compound & space group & case & theory & remark & result \\
\hline
bare β-Mo$_{2}$N-type tetragonal W$_{2}$N(001) & - & ordered monolayer of the carboxylic acid C5H10O2 (R-COOH → RCOO* + ½ H2, R = butyl), 3.64 molecules per nm², 2 per cell & optB88-vdW on rev-vdW-DF2 geometries & not checked against measurements; the uncoated surface has a lower, rebuilt form & grafting energy per molecule from the vapour onto the ungrafted surface (favourable when negative) -3.35 eV \\
single Sb adatom at a close-packed step of fcc Co(100) & - & - & RPBE & not checked against measurements & adsorption energy at the base of the step, with respect to an isolated atom (negative means binding) -3.968 eV \\
Ru(10$\bar{1}$0) with a terrace Cl coverage of 1.1 nm⁻² & - & etch step *RuO3 + *Cl → RuO3Cl(g) (the Ru is an adatom, and takes Cl from the terrace), 0.92 nm² cell & rev-vdW-DF2//r2SCAN+rVV10 & not checked against measurements; its electronic state is in doubt; r2SCAN+rVV10's magnetism here may be an artefact; the open-shell product is less sure; the saddle may be that of another motion & highest overall barrier between any state and a later state, with the desorption step counted 7.82 eV \\
reaction Rh(acac)(CO)2* → Rh(CH3C(O)CHC(CH2)O)(CO)2* + H* on Rh(100) & - & acac: acetylacetonate & r2SCAN+rVV10//rev-vdW-DF2 & the same calculation in rev-vdW-DF2 missed its lab check & E$_{a}$ from the adsorbed reactant 0.51 eV; transition-state energy relative to the gas-phase reactant -4.37 eV \\
clean C54 TiSi$_{2}$(001) surface & - & Br atom (bonded to 2 Ti of the surface) of adsorbed atomic Br, coverage 0.64 per nm² & PBEsol ΔSCF on r2SCAN+rVV10 geometries & not checked against measurements; the thin slab distorts; the surface is metastable, as it has a lower form; includes a rearrangement of the slab; a bond of the surface opens & Br 3d5/2 BE shift (after adding the work function of the surface without adsorbates, reference: Br attached to H in HBr vapor) -4.35 eV \\
the first intermediate in the aqueous cleavage of the Hf-O bond of Hf(OH)3-OHf(OH)3 (a cluster model of HfO2) by H3PO4 & - & 4 further explicit waters, etchant at 1 mol/L, a path on which the metal first binds the new group; at this point: with the bond whole and a new group other than water on the metal & B3LYP-D4/C-PCM & - & Hf–O_LG distance (LG: leaving group) 2.168 Å \\
amorphous Al2O3 with 7.2 OH per nm² & - & O atom (bonded to C and Hf; O-C 1.41 Å, O-Hf 1.99 Å; one of 2 alike) of intact adsorbed Hf(OiPr)4, coverage 0.45 per nm² & PBEsol ΔSCF on r2SCAN+rVV10 geometries & its lab check passed, but had no case like this; one small patch, and a learned potential made the glass; the surface is metastable, as it has a lower form & binding energy E$_{b}$ of the oxygen 1s level with respect to the vacuum level of the surface without adsorbates (calibrated to one measured line) 535.41 eV; O 1s relative binding energy (substrate line set to zero) -0.63 eV \\
amorphous In-Zn oxide (In:Zn = 5:1) & - & In atom (with a share of the trapped electrons; neighbours O at 2.05, 2.06 and 2.43 Å; nearest metal In at 2.91 Å; 2.26 Å from the defect) at an O vacancy (charge 0; the missing O was bonded to 3 In; nearest metals In at 2.3 Å, In at 2.3 Å, In at 2.4 Å, In at 2.8 Å and In at 3.2 Å) & LAK on r2SCAN geometries & such values missed their lab check, which had only other elements; a learned potential made the glass & ¹¹⁵In nuclear quadrupole coupling constant (C_Q) 451 MHz; EFG asymmetry parameter η 0.25 \\
amorphous In-Ga-Zn-O (In:Ga:Zn = 3:1:1) & - & In atom (bonded to 5 O and 1 H; to 5 O without the defect; 1.93 Å from the defect) at an O vacancy with one H 3.9 Å away (charge +1; as H on metal; the missing O was bonded to 1 In and 3 Zn; the metals nearest to the vacant site are Zn at 2.0 Å, Zn at 2.1 Å, Zn at 2.4 Å, In at 2.5 Å and In at 3.0 Å) & HSE06 on r2SCAN geometries & such values missed their lab check, which had only other elements; a learned potential made the glass & ¹¹⁵In nuclear quadrupole coupling constant (C_Q) 273 MHz \\
zinc-blende SiGe & - & tin on the germanium site adjacent to the silicon vacancy (Sn$_\text{Ge}$–V$_\text{Si}$), an ordered alloy, charge +1, spin 1/2, about Cs symmetry, nucleus: Sn with 3 Si at 2.68 to 2.71 Å, part of the defect, 3.21 Å from the atom with the most spin & DFT-HSE06 & sensitive to the k-mesh; rough, as it's sensitive to the k-mesh; the isotropic part lacks core polarization & isotropic ¹¹⁹Sn hyperfine coupling constant A$_{iso}$ 213 MHz; anisotropic part (A∥ − a)/2 of the ¹¹⁹Sn hyperfine interaction 13.3 MHz \\
V_Ga near the interface of Si$_{3}$N$_{4}$ on polar Al$_{0.25}$Ga$_{0.75}$N surfaces & - & 3.2 Å into the Al0.25Ga0.75N from interface 1, the metal face, (0001), of Al0.25Ga0.75N against Si3N4, at a site bonded to 4 N & HISS & one site in one model; the defect moves or rebonds away from this site; the same calculation in HSE06 missed its lab check & E$_{t}$ − E$_{v}$ (+4/+3), Al$_{0.25}$Ga$_{0.75}$N 0.61 eV; E$_{t}$ − E$_{v}$ (+3/0), Al$_{0.25}$Ga$_{0.75}$N 1.21 eV \\
amorphous SiO2 with one OH group to six Si (modelled as Si36O75H6) & - & reaction Si-OH + CH3OH → Si-OCH3 + H2O of one molecule with one Si-OH bond, at one 1.61 Å bond picked as typical, with the attacked Si bonded to 4 O, and the leaving O to 1 H and 1 Si at an angle of 123° to the bond & rev-vdW-DF2 on r2SCAN+rVV10 geometries & barely checked against measurements; the glass is a bond-switching model; probably about 0.2 eV too low, to judge by coupled cluster on molecules & relative TS energy ΔE$_{TS}$ (w.r.t. the gas-phase reactant and guest-free glass) 1.03 eV \\
amorphous SiBCN with 8% H (modelled as Si28B24N54C8H10) & - & reaction B-N + CH3OH → B-OCH3 + H-N of one molecule with one B-N bond, at one 1.47 Å bond picked for a low product, with the attacked B bonded to 3 N, and the leaving N to 3 B at angles of 96° and 118° to the bond, in the product & r2SCAN+rVV10 & the glass is a bond-switching model; the molecule splits at another bond first; the attacked bond doesn't fully break & q$_{Bader}$(attacked B) 2.32 e; AIM charge on the departing nitrogen atom -1.91 e; Bader charge on the O atom of the molecule -1.37 e; atoms-in-molecules (AIM) net charge of the transferred hydrogen 0.43 e \\
(111) BaF$_{2}$ & - & reaction Ba* + 2 F* + 2 pyridine(g) → Ba vacancy + BaF2(py)2(g) (py = pyridine) at a top Ba atom (originally bonded to 7 F), 1.48 nm² cell & r2SCAN+rVV10 & not checked against measurements & energy change of the overall reaction per etched atom 4.54 eV \\
TiAlN$_{2}$ & I4$_{1}$/amd & C at a vacancy trap on the N sublattice, C next to 3 Al and 3 Ti & DFT-r2SCAN & - & Bader charge on C -2.43 e; C Bader volume 13.4 Å3 \\
one Ti adatom at the A step of Au(111), the step with a square microfacet & - & - & r2SCAN+rVV10 & the adatom is metastable, as it's lower once it enters or rearranges the surface & first-neighbour Au distance at the step foot 2.64 Å; Bader partial charge at the base of the step 1.38 e; unsigned Hirshfeld atomic spin moment at the foot of the step 1.56 μB \\
elementary step HCOOH* → COOH* + H* on F-covered Ir(211) with 12.8 preadsorbed F atoms per nm² & - & 1.09 nm² cell & optB88-vdW//rev-vdW-DF2 & not checked against measurements & reaction energy E$_{rxn}$, non-interacting separate adsorbates 0.09 eV \\
the reaction Al(CH3)3* → Al(CH3)2* + CH3* on Al/Sc-terminated Al3Sc(111) precovered with 2.5 Me-amd per nm² & - & 2.03 nm² cell, Me-amd: N,N'-dimethylacetamidinate & rev-vdW-DF2 & this method missed its lab check on clean surfaces' barriers; the layer rearranges into a higher form than its reference, and a lower one may exist; the barrier may be too high, as the path starts above the reactants' lowest state; the surface itself rearranges & E$_{a}$ from the adsorbed reactant 0.70 eV \\
aqueous-phase hydrolysis of the In-Sb linkage by H$_{3}$O⁺ in the InCl$_{2}$(H$_{2}$O)-SbH$_{2}$ cluster representing InSb & - & 3 further explicit waters, etchant at 1 mol/L, hydrolysis & ωB97M-V/C-PCM//B3LYP-D4 & this method missed its lab check; the change with temperature is unreliable; the metal has fewer neighbors than in many solids, so may react far more easily than its film; the metal may hold too few waters; ωB97M-V's barriers on metals are below measured ones & log10(k$_{Eyring}$/s⁻¹) per bond at 80 °C with 1 mol/L etchant -5.7; log10(k$_{Eyring}$/s⁻¹) per bond at 160 °C with 1 mol/L etchant -4.1 \\
hydroxylated (001) surface of anatase TiO$_{2}$ with 4.7 terminal OH groups per nm² & - & C atom (bonded to 2 C and N) of intact adsorbed aniline, coverage 0.78 per nm² & r2SCAN ΔSCF on r2SCAN+rVV10 geometries & the real surface's full reconstruction is left out & binding energy E$_{b}$ of the carbon 1s level with respect to the vacuum level of the surface without adsorbates (calibrated to one measured line) 291.31 eV \\
amorphous Ga-Zn oxide (Ga:Zn = 2:1) & - & O atom (bonded to 3 Ga; 3.09 Å from the defect) at interstitial H (charge +1; as a hydroxyl; nearest metals Ga at 2.3 Å, Zn at 2.5 Å, Zn at 2.5 Å, Ga at 2.9 Å and Ga at 3.1 Å) & DFT-r2SCAN & such values missed their lab check; a learned potential made the glass & ¹⁷O quadrupolar coupling constant C_Q 6.13 MHz; EFG asymmetry parameter η 0.58 \\
beta-Si$_{3}$N$_{4}$ (0001) (clean surface) & - & surface Si atom (bonded to 3 N, and to O of the adsorbate; 0.2 Å below the adsorbate-free surface's top heavy atom) beside reacted iPrOH (split into C3H7O (on Si) and H (on N)), coverage 0.67 per nm² & r2SCAN ΔSCF on r2SCAN+rVV10 geometries & its lab check passed, but had no case like this; the surface is metastable, as it has a lower form; other products may be lower & binding energy E$_{b}$ of the silicon 2p3/2 level with respect to the vacuum level of the surface without adsorbates (calibrated to one measured line) 107.25 eV; Si 2p3/2 relative binding energy (substrate line set to zero) 0.44 eV; Si 2p3/2 XPS shift due to initial-state effects, measured from the substrate's own peak 0.18 eV; Si 2p3/2 XPS shift due to final-state effects, measured from the substrate's own peak 0.26 eV \\
CoSi & P2$_{1}$3 & freestanding 0.76-nm-thick (111)-oriented thin film, 12 atomic layers, unlike faces with the top one Co-terminated and cut 0.71 Å above the next Si layer, with 3 O atoms/nm² adsorbed in an ordered layer on the top face, 300 K, current along [10-1], by projection on atomic spheres & DFT-r2SCAN & magnetic here, unlike the bulk, perhaps spuriously; functionals differ widely on its moments; very sensitive to the Fermi level & fraction of the ballistic conductance carried by the adsorbed O atoms 1.1 %; relative contribution of atomic layer 1 from the top (cobalt) to the ballistic conductance 9.2 %; relative contribution of atomic layer 2 from the top (silicon) to the ballistic conductance 2.2 %; relative contribution of atomic layer 3 from the top (cobalt) to the ballistic conductance 15.2 %; relative contribution of atomic layer 4 from the top (silicon) to the ballistic conductance 0.9 %; relative contribution of atomic layer 5 from the top (cobalt) to the ballistic conductance 5.3 % \\
diffusion of the pair of substitutional P and a vacancy on Si sites along the Σ11 (113)[1-10] symmetric tilt grain boundary in fluorite CoSi2 & - & - & DFT-PBEsol & not checked against measurements; a lower path may exist & migration energy along [1$\bar{1}$0] 1.90 eV; migration energy along [33$\bar{2}$] 2.87 eV; lowest-direction migration energy relative to bulk 0.02 eV; migration barrier in the easiest direction minus the bulk's, plus the segregation energy -1.57 eV \\
(100) HfF$_{4}$ & - & ligand transfer F* + In(CH3)3 → CH3* + InF(CH3)2, which hands CH3 to a top Hf atom (originally bonded to 6 F), 1.52 nm² cell & transition-state theory on rev-vdW-DF2//r2SCAN+rVV10 & r2SCAN+rVV10 missed its lab check on barriers; the products lie above the transition state & log10 of the reaction rate per free site (s⁻¹) from the gas at 1 Torr and 250 °C 4.4; log10 of the reaction rate per free site (s⁻¹) from the gas at 1 Torr and 350 °C 3.5; log10 of the rate constant (s⁻¹) from the adsorbed state at 150 °C 11.8; log10 of the rate constant (s⁻¹) from the adsorbed state at 250 °C 12.0; log10 of the rate constant (s⁻¹) from the adsorbed state at 350 °C 12.1 \\
reaction Al(C2H5)3* → Al(C2H5)2* + C2H5* on Al-terminated γ-TiAl(110) precovered with 3.7 N(CH3)2 per nm² & - & 1.37 nm² cell & RPBE//rev-vdW-DF2 & it may split as it lands; the barrier may be far too high, as the path may not begin at the reactant's lowest pose; the layer rearranges into a higher form than its reference, and a lower one may exist; getting through the layer probably has a higher barrier; the reactant is unbound in this method, so this means little & E$_{a}$ from the adsorbed reactant 1.71 eV \\
amorphous Ga2O3 & - & O atom (bonded to 3 Ga at 1.86 to 2.02 Å), defect-free, quenched sample 8 & LAK on r2SCAN geometries & such values missed their lab check; a learned potential made the glass & ¹⁷O quadrupolar coupling constant C_Q 4.61 MHz \\
HfO$_{2}$ & - & primary Hf recoil, monoclinic baddeleyite structure, axes a < b < c, β = 99°, bonded to 7 O, 192-atom cell at 0 K, kicked along [0.39 -0.19 -1], 57° from pointing at a bonded neighbour, on a line that passes 1.2 Å from the O atom 3.5 Å ahead, one trajectory after a recoil of 46.9 eV & r2SCAN molecular dynamics & - & number of hafnium vacancies remaining 1; number of oxygen vacancies remaining 1; residual misplaced atom count (interstitial, shifted or anti-site) 4; number of same-species replacements 2; final PKA displacement 3.8 Å \\
wurtzite AlN & P6$_{3}$mc & carbon on the nitrogen site adjacent to calcium on the aluminum site (C$_\text{N}$–Ca$_\text{Al}$), charge -1, spin 1/2, about C3v symmetry & DD-PBE0 on HSE06 geometries & - & net unpaired spin on all aluminum atoms combined 0.05 electrons; net unpaired spin on all carbon atoms combined 0.71 electrons; net unpaired spin on all calcium atoms combined 0.09 electrons; net unpaired spin on all nitrogen atoms combined 0.15 electrons \\
BN & P6$_{3}$/mmc & layered hexagonal structure, in shear on (10-10) along [-12-10], other stresses relaxed & r2SCAN+rVV10 & past the first instability in r2SCAN+rVV10 & gap between the layers (at 24.5% shear strain) 3.186 Å; gap between the layers (at 28% shear strain) 3.166 Å; gap between the layers (at 31.5% shear strain) 3.128 Å; gap between the layers (at 35% shear strain) 3.099 Å; gap between the layers (at 38.5% shear strain) 3.050 Å; gap between the layers (at 42% shear strain) 2.997 Å \\
HfO$_{2}$ with the monoclinic P21/c structure and dual cation substitution by Sr (6.25%) and W (6.25%) & - & stress-free, one quasi-random Hf28Sr2W2O64 cell & r2SCAN+rVV10 & - & mean Bader charge on Sr atoms 1.58 e; mean Bader charge on Hf atoms 2.72 e; mean Bader charge on W atoms 3.13 e; mean Bader charge on O atoms -1.34 e \\
tetragonal MgF$_{2}$ & - & selenium on the fluorine site (Se$_\text{F}$) & DD-RSH-CAM & - & distance between Se and its nearest neighbor F in the +5 charge state 1.71 Å; off-center distance of the Se dopant, charge state +5 1.71 Å; distance between Se and its nearest neighbor F in the +4 charge state 1.69 Å; off-center distance of the Se dopant, charge state +4 1.66 Å; distance between Se and its nearest neighbor F in the +3 charge state 1.75 Å; off-center distance of the Se dopant, charge state +3 1.74 Å \\